DFT results

* cubic BaF2(110) covered by orthorhombic InI(010): r2SCAN+rVV10 separation work 0.325 J/m^2, minimum distance across the interface d_min 2.42 angstrom, interface dipole 1.22 eV
* orthorhombic Ba2ZnBi2(010) covered by tetragonal Mo5Si3(110): r2SCAN+rVV10 (remark: this method failed a lab check: work of separation) separation work 1.36 J/m^2
* tetragonal Hf3Te2(001) covered by tetragonal YSi2(001): r2SCAN+rVV10 separation work 0.395 J/m^2, minimum distance across the interface d_min 3.06 angstrom, work function difference (film minus the substrate) 0.462 eV
* cubic BaO(100) covered by tetragonal SnO(001): r2SCAN+rVV10 separation work 0.282 J/m^2, minimum distance across the interface d_min 3.85 angstrom, interface dipole 0.453 eV
* C2/m Ni3Sn4(100) on Pmmn RuB2(110), fit 3: r2SCAN+rVV10 separation work 2.70 J/m^2, minimum distance across the interface d_min 1.97 angstrom, work function difference (film minus the substrate) -0.879 eV
* hexagonal YCuO2(10-10) covered by cubic SrPd2(100): r2SCAN+rVV10 (remark: this method failed a lab check: work of separation) separation work 1.05 J/m^2
* rhombohedral SnSb2Te4(0001) covered by tetragonal CaMoO4(001): r2SCAN+rVV10 separation work 0.277 J/m^2, minimum distance across the interface d_min 3.15 angstrom, interface dipole 0.259 eV
* orthorhombic PtF4(100) covered by cubic ZrIr3(111): r2SCAN+rVV10 (remark: this method failed a lab check: work of separation) separation work 2.14 J/m^2
* zircon-type HfSiO4(100) covered by monoclinic Y2GeO5(20-1): r2SCAN+rVV10 separation work 1.02 J/m^2, minimum distance across the interface d_min 2.09 angstrom, interface dipole -1.01 eV
* monoclinic Ni3Sn4(001) covered by cubic TiC(100): r2SCAN+rVV10 separation work 1.74 J/m^2, minimum distance across the interface d_min 1.98 angstrom, work function difference (film minus the substrate) 0.182 eV
* rhombohedral KYS2(10-14) covered by fcc Au(110): r2SCAN+rVV10 (remark: this method failed a lab check: work of separation) separation work 1.10 J/m^2
* trigonal Ag2F(01-11) covered by hexagonal VP(10-10): r2SCAN+rVV10 separation work 1.71 J/m^2, minimum distance across the interface d_min 2.04 angstrom, work function difference (film minus the substrate) 0.241 eV